DFT results

Q: What does r²SCAN give for a (31-42) slab of O12 Ti6 V1 [R-3]?
A: The E_vac − EF is 3.91 eV.

Task: estimate the r²SCAN result for a (210) slab of Co1 Fe8 [I4/mmm].
Answer: E_vac − EF 4.24 eV

Task: estimate the r²SCAN+rVV10 result for a (31-1) slab of Cu2 La4 O1 [C2/m].
Answer: E_vac − EF 2.89 eV

Task: estimate the r²SCAN result for the (110) surface of CaHo2Zn3 [P4/mmm].
Answer: E_vac − EF 3.49 eV

Q: What does r²SCAN give for a (100) slab of Au1 Ba1 Sn3 [I4mm]?
A: The E_vac − EF is 3.66 eV.

Q: What does r²SCAN+rVV10 give for the (231) surface of Ta4W [I4/m]?
A: The E_vac − EF is 4.32 eV.

Q: What does r²SCAN give for a (100) slab of Ga1 Ge1 Mn1 [P4/nmm]?
A: The E_vac − EF is 4.21 eV.

Task: estimate the r²SCAN+rVV10 result for a (100) slab of Au1 Ir1 Te4 [P2/m].
Answer: E_vac − EF 5.23 eV